First-principles data

## C15 NbCo2 [Fd-3m]
HSE12s results
density of states within about 0.4 eV of the Fermi level: 0.689 states/eV per atom

## Sc4PdNi2Zn [R-3m, No. 166]
r2SCAN meta-GGA results
density of states within about 0.4 eV of the Fermi level: 0.680 states/eV per atom

## NdNi2B2C [I4/mmm, No. 139]
BEEF-vdW results
remark: doubtful: the cells may be in different spin or electronic states, so their differences needn't come from the stated change
density of states within about 0.4 eV of the Fermi level: 0.802 states/eV per atom
spin polarisation near the Fermi level: 54.63 %

## Mg4La2IrRh [Amm2], Li substituting for Mg (next to 2 Ir, 5 La, 4 Mg and 1 Rh), 1 in 12
vdW-DF-C09 results
density of states within about 0.4 eV of the Fermi level: 0.660 states/eV per atom

## ordered ScGa2.5Al0.5 [Pbam, No. 55], neutral aluminum self-interstitial, supercell of 32 atoms
r2SCAN meta-GGA results
density of states within about 0.4 eV of the Fermi level: 0.381 states/eV per atom

## ScNi4As2 [P42/mnm, No. 136]
HSE12 results
density of states within about 0.4 eV of the Fermi level: 0.431 states/eV per atom

## V5P3 [P63/mcm], neutral P-on-V antisite (8-fold site), 32-atom cell
DFT (PBEsol) results
density of states within about 0.4 eV of the Fermi level: 0.855 states/eV per atom

## Y5Zr3N8 [R-3m, No. 166], neutral nitrogen vacancy (next to 3 Y and 3 Zr), supercell of 32 atoms
r2SCAN+SOC results
density of states within about 0.4 eV of the Fermi level: 0.232 states/eV per atom

## gupeiite (Fe3Si), tungsten atom occupying an iron lattice site (next to 4 Fe and 4 Si), 1 out of 24
AM05 results
density of states within about 0.4 eV of the Fermi level: 0.864 states/eV per atom
spin polarisation near the Fermi level: -3.05 %
net spin moment of the cell: 39.44 μB
largest spin moment on one atom: 2.545 μB

## CsCl-type PdAl, bismuth atom occupying a palladium lattice site, 1 out of 16
r2SCAN+rVV10 results
density of states within about 0.4 eV of the Fermi level: 0.274 states/eV per atom

## FeSi2 [P4/mmm], V substituting for Si, 1 in 16
DFT (PBEsol) results
density of states within about 0.4 eV of the Fermi level: 0.529 states/eV per atom

## ordered Sr0.5Ca0.5Bi3 [P4/mmm, No. 123], yttrium atom occupying a strontium lattice site, 1 out of 4
DFT (PBEsol) results
remark: doubtful
density of states within about 0.4 eV of the Fermi level: 0.539 states/eV per atom

## YRu6P4 [P-6m2], neutral P-on-Ru antisite (11-fold site), 33-atom cell
LAK results
density of states within about 0.4 eV of the Fermi level: 0.351 states/eV per atom

## Nb3Mo [Fm-3m], neutral Mo vacancy, 32-atom cell
HSE06 hybrid DFT results
density of states within about 0.4 eV of the Fermi level: 0.950 states/eV per atom

## rock salt GaTe
DFT (PBEsol) results
density of states within about 0.4 eV of the Fermi level: 0.376 states/eV per atom

## AgZn4 [I4/mmm, No. 139], neutral silver vacancy, supercell of 25 atoms
HISS results
density of states within about 0.4 eV of the Fermi level: 0.225 states/eV per atom

## La2Au3Zn4Ga [P-4m2, No. 115], neutral gold vacancy (4-fold site), supercell of 30 atoms
r2SCAN meta-GGA results
density of states within about 0.4 eV of the Fermi level: 0.567 states/eV per atom

## WIr2Rh [Amm2, No. 38], silver atom occupying an iridium lattice site (site 2 of 3), 1 out of 16
HSE06 hybrid DFT results
density of states within about 0.4 eV of the Fermi level: 0.464 states/eV per atom

## Co2Ni2GeSi3 [Pm, No. 6]
r2SCAN meta-GGA results
density of states within about 0.4 eV of the Fermi level: 0.311 states/eV per atom

## Sc6HfZrO2 [Cm, No. 8]
HSE06 hybrid DFT results
density of states within about 0.4 eV of the Fermi level: 0.715 states/eV per atom
energy of mixing from Sc3ZrO and Sc3HfO in the Cm structure: -1.402 meV/atom

## CoNi2Al3 [P4/mmm, No. 123]
optPBE-vdW results
density of states within about 0.4 eV of the Fermi level: 0.481 states/eV per atom
spin polarisation near the Fermi level: 6.47 %
largest spin moment on one atom: 0.326 μB

## MnP-type PtSi
DFT-LDA results
density of states within about 0.4 eV of the Fermi level: 0.243 states/eV per atom

## YRh2GaSi [P4/nmm, No. 129]
HSE06 hybrid DFT results
density of states within about 0.4 eV of the Fermi level: 0.452 states/eV per atom

## NiCu5Al6 [Cmmm], neutral Cu vacancy (site 2 of 3), 36-atom cell
HSE06 hybrid DFT results
density of states within about 0.4 eV of the Fermi level: 0.162 states/eV per atom

## CaPd4Al6 [P-6m2, No. 187], neutral aluminum vacancy (12-fold site), supercell of 33 atoms
HSE06 hybrid DFT results
density of states within about 0.4 eV of the Fermi level: 0.318 states/eV per atom

## VCo3Se4 [P-43m], As substituting for Se, 25% As
DFT (PBEsol) results
density of states within about 0.4 eV of the Fermi level: 0.935 states/eV per atom

## Sc4Ir3Ni [I4/mmm, No. 139], iron atom occupying an iridium lattice site (site 1 of 2), 1 out of 12
r2SCAN meta-GGA results
density of states within about 0.4 eV of the Fermi level: 0.404 states/eV per atom

## RuCo5Cu2 [P-6m2]
DFT (PBEsol) results
density of states within about 0.4 eV of the Fermi level: 1.013 states/eV per atom
spin polarisation near the Fermi level: -34.29 %
shear modulus (Hill average): 85.73 GPa
Young's modulus (Hill average): 228.5 GPa
elastic constant C11: 361.9 GPa
elastic constant C12: 212.2 GPa

## Ba3ScBi2O9 [P-3m1, No. 164], neutral bismuth vacancy, supercell of 30 atoms
DFT (PBEsol) results
density of states within about 0.4 eV of the Fermi level: 0.702 states/eV per atom

## V2Nb3Ta2C7 [R3m, No. 160], germanium atom occupying a carbon lattice site (site 6 of 7), 4.76% Ge doping
r2SCAN+SOC results
density of states within about 0.4 eV of the Fermi level: 0.422 states/eV per atom

## MoAgCl6 [R-3], Nb substituting for Mo, 1 in 4
r2SCAN meta-GGA results
density of states within about 0.4 eV of the Fermi level: 0.304 states/eV per atom
spin polarisation near the Fermi level: 96.39 %
net spin moment of the cell: 3 μB
largest spin moment on one atom: 0.959 μB

## layered LiMoO2 [R-3m, No. 166], neutral lithium antisite on the molybdenum site, supercell of 28 atoms
optB88-vdW results
density of states within about 0.4 eV of the Fermi level: 0.215 states/eV per atom